DFT results

r2SCAN+rVV10 predicts that monoclinic Cs2BaSrBi2 (#11) has a net spin moment of 0.00 μ_B/atom.